Calculated properties

formula	symmetry	functional	result
cubic silver cobalt selenide (AgCo2Se4)	Fd-3m	DFT-r2SCAN	electric field gradient (EFG) V_zz at silver nuclei 0.00 ×10²¹ V/m²; electric field gradient (EFG) V_zz at cobalt nuclei -0.52 ×10²¹ V/m²; (V_xx − V_yy)/V_zz at the Co site 0.00; Co quadrupolar coupling constant C_Q (absolute value) 5.27 MHz; highest zero-field quadrupole resonance frequency of the Co nuclei 1.13 MHz; electric field gradient (EFG) V_zz at selenium nuclei 3.69 ×10²¹ V/m²
Rb2NiPt2O6	C2/m	r2SCAN+U	site-projected magnetic moment of Ni 1.69 μ_B
rhombohedral strontium hafnium oxide (SrHfO3)	R-3	r2SCAN shifted to the HSE06 gap	energy at which direct absorption first reaches 1 per micrometre 6.48 eV; theoretical absorption onset energy minus bandgap 0.29 eV; energy at which direct absorption first reaches 10 per micrometre 6.94 eV; coefficient of direct absorption for 589 nm light 0.00 per μm; ideal solar cell efficiency for a 0.5 μm thick absorber with direct absorption only 0.0 %
monoclinic K3(S2O7)(HSO4)	P2_1/c	DFT-r2SCAN	mean Bader charge on potassium atoms 0.91 e; mean Bader charge on hydrogen atoms 0.68 e; mean Bader charge on sulfur atoms 4.00 e; mean Bader charge on oxygen atoms -1.40 e
Ti3PdAl4	P4/mmm	DFT-r2SCAN	elastic shear modulus 71.5 GPa; elastic modulus 181 GPa; Poisson's coefficient ν 0.27; density ρ 4.75 g/cc; bulk modulus (K) 130 GPa; A^U 1.3
orthorhombic intermetallic ZrPdGa2	Pnma	DFT-r2SCAN	Bader volume averaged over Zr sites 15.0 Å3; Bader volume averaged over Pd sites 19.2 Å3; Bader volume averaged over Ga sites 16.3 Å3
trigonal FrRbTeF6	P3	DFT-r2SCAN	theoretical VBM–CBM gap 5.25 eV
monoclinic cesium scandium plutonium sulfide (Cs3Sc2PuS6)	C2/m	r2SCAN+rVV10	DOS effective mass m_d* of the conduction band 3.1 m0; electron effective density of states (Nc) at room temperature 1.4e+20 cm^-3; spacing of the two lowest conduction bands in the spin channel of the CBM 0.00 eV; m_h* (DOS) 20 m0; hole effective density of states (Nv) at room temperature 2.2e+21 cm^-3; ΔE to next VB (same spin) 0.14 eV
PdPtCuIn	I-4m2	DFT-r2SCAN	lightness (L*) 80; CIELAB a* 1; b* (CIELAB color) 3; metric chroma C*_ab 3
trigonal cesium neptunium vanadium chloride (CsNpVCl6)	P312	r2SCAN+U	electric field gradient (EFG) V_zz at cesium nuclei -5.88 ×10²¹ V/m²; (V_xx − V_yy)/V_zz at the Cs site 0.00; Cs quadrupolar coupling constant C_Q (absolute value) 0.487 MHz; highest zero-field quadrupole resonance frequency of the Cs nuclei 0.104 MHz; electric field gradient (EFG) V_zz at vanadium nuclei -0.37 ×10²¹ V/m²; (V_xx − V_yy)/V_zz at the V site 0.00
AgSiF6	P-1	DFT-r2SCAN	rate of change of the band gap with pressure -34.6 meV/GPa; theoretical band-gap deformation potential dE_g/d ln V 1.11 eV; theoretical logarithmic volume derivative of the minimum direct bandgap 1.33 eV; volume scaling exponent of the magnetic moment 0.02; bulk modulus (K) 32.0 GPa
LaAg7Zn5	Imm2	DFT-r2SCAN	La-5d N(E_F) per eV per La atom 1.29; La-4f N(E_F) per eV per La atom 0.099; Ag-4d N(E_F) per eV per Ag atom 0.047; Zn-3d N(E_F) per eV per Zn atom 0.008
orthorhombic iron germanide (Fe2Ge)	Pnma	DFT-r2SCAN	saturation magnetisation μ_0M_s 1.52 T; electron spin polarisation at ε_F -38 %
hexagonal lithium titanium oxide (Li8TiO6)	P6_3cm	DFT-r2SCAN	DOS effective mass m_d* of the conduction band 15 m0; electron effective density of states (Nc) at room temperature 1.5e+21 cm^-3; energy distance from the lowest conduction band to the next 0.00 eV; effective mass of holes 8.1 m0; m_h* (DOS) 11 m0; hole effective density of states (Nv) at room temperature 9.2e+20 cm^-3
C6H13Cl3CoN2	P21	r2SCAN+rVV10	electric field gradient (EFG) V_zz at cobalt nuclei -4.32 ×10²¹ V/m²; (V_xx − V_yy)/V_zz at the Co site 0.35; Co quadrupolar coupling constant C_Q (absolute value) 43.8 MHz; highest zero-field quadrupole resonance frequency of the Co nuclei 9.28 MHz
V12Zn3Ga	Pmmm	DFT-r2SCAN	Bader volume averaged over V sites 12.7 Å3; Bader volume averaged over Zn sites 16.4 Å3; Bader volume averaged over Ga sites 17.6 Å3
trigonal LaTiSbO6	P-31c	DFT-r2SCAN	DOS effective mass m_d* of the conduction band 3.7 m0; electron effective density of states (Nc) at room temperature 1.8e+20 cm^-3; energy distance from the lowest conduction band to the next 0.00 eV; effective mass of holes 9.5 m0; m_h* (DOS) 19 m0; hole effective density of states (Nv) at room temperature 2.1e+21 cm^-3
Magnéli phase V6O11	-	r2SCAN+U shifted to the HSE06 gap	theoretical absorption onset energy minus bandgap 0.07 eV; energy at which direct absorption first reaches 10 per micrometre 1.70 eV; coefficient of direct absorption for 589 nm light 27 per μm; ideal solar cell efficiency for a 0.5 μm thick absorber with direct absorption only 29.5 %
tetragonal intermetallic Sr2ZnIn	P4/mmm	DFT-r2SCAN	Sr-4d N(E_F) per eV per Sr atom 0.57; Zn-3d N(E_F) per eV per Zn atom 0.005; In-5s N(E_F) per eV per In atom 0.050; In-5p N(E_F) per eV per In atom 0.91
AgZn7	Fm-3m	DFT-r2SCAN	volume-specific absorption cross-section σ_abs/V of a small sphere in H₂O (400–700 nm) 6.5 μm²/μm³; volume-specific absorption cross-section σ_abs/V of a small sphere in H₂O (700–1350 nm) 0.91 μm²/μm³
CaPb2Br6	R-3m	r2SCAN+rVV10	in-plane (ab) electron effective mass 0.33 m0; m_e* along c 8.8 m0
hexagonal intermetallic Sc3Ni2CuZn3	P-62m	DFT-r2SCAN	lightness (L*) 80; CIELAB a* -2; b* (CIELAB color) 1; metric chroma C*_ab 2
orthorhombic gallium iridium selenide (GaIrSe3)	Pnma	DFT-r2SCAN	electric field gradient (EFG) V_zz at gallium nuclei 1.84 ×10²¹ V/m²; (V_xx − V_yy)/V_zz at the Ga site 0.72; Ga quadrupolar coupling constant C_Q (absolute value) 7.59 MHz; highest zero-field quadrupole resonance frequency of the Ga nuclei 4.11 MHz
triclinic BiC3N3H6S6	P-1	r2SCAN+rVV10 shifted to the HSE06 gap	refractive index extrapolated to infinite wavelength 2.28; ε_inf 5.20; optical constant n at 589 nm 2.44; optical anisotropy Δn in the long-wavelength limit 0.306; birefringence Δn at 589 nm 0.365; V-number 10